amorphous SiO2 with 4.1 OH per nm², reaction C2F3O2* + H2O → CF3COOH + OH* at a full inhibitor layer of CF3COOH (bound by CF3COOH + OH* → C2O2F3* + H2O; 3.4 per nm²), 1.45 nm² cell; optB88-vdW//r²SCAN+rVV10 (remark: r2SCAN+rVV10 missed its lab check on layers' densities and losses; an unconfirmed saddle; one patch of a glass that a learned potential made; the slab has a lower form); transition-state energy relative to the adsorbed state 0.74 eV; saddle-point energy relative to the isolated reactants 0.16 eV
bare (110) face of tungsten, reaction C5H15N2Si* → CH3* + C4H12N2Si* at a full inhibitor layer of tris(dimethylamino)(methyl)silane (bound by SiMe(NMe2)3 → SiC5H15N2* + C2H6N*; 1.3 per nm²), 1.48 nm² cell; optB88-vdW//r²SCAN+rVV10 (remark: r2SCAN+rVV10 missed its lab check on layers' densities and losses; a higher saddle may lie on the way); activation energy barrier 1.16 eV